Cd4ZnTe5 [Cm], neutral Cd vacancy (V_Cd) (site 4 of 4), 30-atom cell, from the pure elements / DFT-r2SCAN / formation energy 2.80 eV
soluble anhydrite (anhydrous calcium sulfate) [P6222], neutral S self-interstitial (S_i), 36-atom cell, from the pure elements / DFT-PBE (remark: doubtful: it includes the strain energy of another functional's geometry) / formation energy 2.15 eV
CsRbGa2S4 [C2], neutral Rb vacancy (V_Rb), 32-atom cell, from the pure elements / DFT-PBE / formation energy 3.47 eV
Ga2AlSb3 [Cm], neutral Ga on the Al site (Ga_Al), 30-atom cell, from the pure elements / r2SCAN+D4 (remark: doubtful: it includes the strain energy of another functional's geometry) / formation energy 0.03 eV
CoNi3Si8 [P4/mmm], neutral Ni vacancy (V_Ni) (site 1 of 2), 48-atom cell, from the pure elements / DFT-PBE (remark: doubtful: it includes the strain energy of another functional's geometry) / formation energy 2.05 eV
LaYAl2O6 [R32], neutral Al-on-Y antisite, 40-atom cell, from the pure elements / DFT (LDA) (remark: doubtful: it includes the strain energy of another functional's geometry) / formation energy 4.53 eV
TaNbW2Se8 [P-6m2], neutral Se vacancy (V_Se) (site 4 of 4), 36-atom cell, from the pure elements / PBE+D3(BJ) / formation energy 3.11 eV
MgCNi3 [Pm-3m], neutral C vacancy (V_C), 35-atom cell, from the pure elements / DFT-r2SCAN (remark: doubtful: it includes the strain energy of another functional's geometry) / formation energy 0.06 eV
GaAl5PAs5 [Pm], neutral interstitial F atom (F_i), 24-atom cell, from the pure elements / PET-MAD-S 1.6 (machine-learned potential) / formation energy -2.65 eV
In3GaAs4 [P-43m], neutral In on the As site (In_As), 32-atom cell, from the pure elements / MACE-MPA-0 (machine-learned potential) / formation energy 1.47 eV
fcc cobalt metal, neutral interstitial H atom (H_i), 27-atom cell, from the pure elements / DFT-PBE (remark: doubtful: it includes the strain energy of another functional's geometry) / formation energy 0.37 eV
YSc4N5 [R-3m], neutral Sc vacancy (V_Sc) (site 2 of 2), 30-atom cell, from the pure elements / DFT-PBEsol / formation energy 9.86 eV
Pt3NiAl4 [R3], neutral Ni vacancy, under -0.5% of biaxial strain in the (0001) plane ({111} on the underlying cubic axes), 32-atom cell, from the pure elements / DFT-PBEsol / formation energy 1.22 eV
Ti4BNS2 [P-3m1], neutral B vacancy (V_B), 32-atom cell, from the pure elements / PET-OMAD-S (machine-learned potential) / formation energy 1.54 eV
Sn2S3Se [Imm2], neutral Sn vacancy (V_Sn) (next to 5 S and 1 Se), 24-atom cell, from the pure elements / PET-MAD-S 1.6+D3(BJ) (machine-learned potential) / formation energy 3.47 eV
cadmium indium oxide (CdIn2O4) [Imma], neutral O self-interstitial (O_i), 28-atom cell, from the pure elements / SevenNet-0 (machine-learned potential) / formation energy 1.55 eV
In2Ga3AlP6 [P3m1], neutral Ga vacancy (V_Ga) (site 2 of 3), 36-atom cell, from the pure elements / PET-OMat-S (machine-learned potential) / formation energy 4.19 eV
SnGe4 [Cm], neutral Sn vacancy (V_Sn), 30-atom cell, Ge-rich / DFT-r2SCAN (remark: doubtful: it includes the strain energy of another functional's geometry) / formation energy 2.93 eV
Hf4TiC2N3 [Cm], neutral N vacancy (V_N) (site 1 of 3), 30-atom cell, from the pure elements / DFT-PBEsol / formation energy 3.29 eV
MgZn3O4 [Pm], neutral interstitial Li atom (Li_i), 32-atom cell, from the pure elements / PBE+D3 (remark: doubtful: it includes the strain energy of another functional's geometry) / formation energy -0.13 eV
NaAg2 [Fd-3m], neutral Na vacancy (V_Na), 24-atom cell, Ag-rich / DFT-PBEsol (remark: doubtful: it includes the strain energy of another functional's geometry) / formation energy 1.54 eV
YSi2TaO8 [I-4m2], neutral interstitial H atom (H_i), 36-atom cell, from the pure elements / WC (remark: doubtful: it includes the strain energy of another functional's geometry) / formation energy 1.25 eV
GeBiSbTe4 [R3m], neutral Te on the Sb site (Te_Sb), 28-atom cell, from the pure elements / DFT (LDA) / formation energy 0.82 eV
InGa3Se4 [P3m1], neutral Se vacancy (site 2 of 4), 32-atom cell, from the pure elements / MACE-MPA-0+D3(BJ) (machine-learned potential) / formation energy 3.01 eV
MoVS2Se2 [P3m1], neutral interstitial H atom (H_i), 24-atom cell, from the pure elements / DFT (LDA) (remark: doubtful: it includes the strain energy of another functional's geometry) / formation energy -0.59 eV
InGaSeTe [R3m], neutral In vacancy (V_In), under +1% of biaxial strain in the (0001) plane (on the ordered crystal's own axes), 28-atom cell, from the pure elements / MACE-MPA-0+D3(BJ) (machine-learned potential) / formation energy 1.97 eV
LuScSi2O7 [C2], neutral O vacancy (site 3 of 4), 33-atom cell, from the pure elements / DFT-PBEsol / formation energy 5.50 eV
Zr2CN [P4/mmm], neutral N vacancy (V_N) (site 2 of 2), 48-atom cell, from the pure elements / PET-MAD-S 1.6 (machine-learned potential) / formation energy 3.33 eV
Ag2Cu2Al [I4mm], neutral Al-on-Cu antisite (13-fold site), 25-atom cell, from the pure elements / LAK (remark: doubtful: it includes the strain energy of another functional's geometry) / formation energy -0.33 eV
Cr6CdGe [Pm-3], neutral Ge-on-Cd antisite, 32-atom cell, from the pure elements / DFT-PBE (remark: doubtful: it includes the strain energy of another functional's geometry) / formation energy -2.91 eV
Zr2GeSiO8 [Cmm2], neutral Zr vacancy (site 2 of 2), 24-atom cell, from the pure elements / DFT-PBE / formation energy 14.68 eV
HfSnO4 [Cm], neutral Hf on the Sn site (Hf_Sn) (site 2 of 2), 36-atom cell, from the pure elements / DFT-r2SCAN (remark: doubtful: it includes the strain energy of another functional's geometry) / formation energy -6.01 eV